DFT results

- 2H-SiGe: DFT (PBEsol) relative total energy (R-3m phase taken as zero) 19.34 meV atom⁻¹
- titanium(II) sulfide (space group F-43m): MACE-MPA-0 (machine-learned potential) relative total energy (R-3m phase taken as zero) 419.1 meV atom⁻¹
- CuPt-ordered InGaSb2 (space group R3m): revPBE+D3(BJ) (remark: doubtful: it includes the strain energy of another functional's geometry) relative total energy (R-3m phase taken as zero) -30.07 meV atom⁻¹
- HZO (space group I41/a): LAK (remark: doubtful: it includes the strain energy of another functional's geometry) relative total energy (R-3m phase taken as zero) -46.45 meV atom⁻¹
- GeSb2Te4 (space group I-4m2): LAK (remark: doubtful: it includes the strain energy of another functional's geometry) relative total energy (R-3m phase taken as zero) -29.49 meV atom⁻¹
- hexagonal gallium(III) phosphide: MS2 relative total energy (R-3m phase taken as zero) -125.0 meV atom⁻¹
- HfTaO4 (space group Cmmm): DFT-LDA (remark: doubtful: it includes the strain energy of another functional's geometry) relative total energy (R-3m phase taken as zero) -54.05 meV atom⁻¹
- TiNbS4 (space group I41/a): PET-OMat-S (machine-learned potential) relative total energy (R-3m phase taken as zero) -76.85 meV atom⁻¹
- manganese chloride (space group P-3m1): rSCAN (remark: not the ground state; doubtful: it includes the strain energy of another functional's geometry) relative total energy (R-3m phase taken as zero) 1.00 meV atom⁻¹
- EuGe2-type CaSi2 (space group P-3m1): DFT (PBE) (remark: doubtful: it includes the strain energy of another functional's geometry) relative total energy (R-3m phase taken as zero) 20.94 meV atom⁻¹
- L10 NiFe: r2SCAN meta-GGA (remark: doubtful: it includes the strain energy of another functional's geometry) relative total energy (R-3m phase taken as zero) -91.90 meV atom⁻¹
- zinc blende SnGe: rSCAN (remark: doubtful: it includes the strain energy of another functional's geometry) relative total energy (R-3m phase taken as zero) -98.47 meV atom⁻¹
- magnesia (space group Pm-3n): r2SCAN meta-GGA (remark: doubtful: it includes the strain energy of another functional's geometry) relative total energy (R-3m phase taken as zero) 135.4 meV atom⁻¹
- Mg3ZnO4 (space group P4/mmm): DFT (PBE) relative total energy (R-3m phase taken as zero) -2.38 meV atom⁻¹
- 4H-elemental silver (space group P63/mmc), P63/mmc starting geometry: MACE-MPA-0 (machine-learned potential) relative total energy (R-3m phase taken as zero) -0.31 meV atom⁻¹
- CoFe (space group R-3m), relaxed from the CuPt structure type: DFT (PBEsol) (remark: doubtful: it includes the strain energy of another functional's geometry) relative total energy (R-3m phase taken as zero) -8.31 meV atom⁻¹
- magnesium peroxide (space group P42/mnm): LAK (remark: doubtful: it includes the strain energy of another functional's geometry) relative total energy (R-3m phase taken as zero) 893.3 meV atom⁻¹
- TiZrO4 (space group Cmmm): PW91 (remark: doubtful: it includes the strain energy of another functional's geometry) relative total energy (R-3m phase taken as zero) -135.5 meV atom⁻¹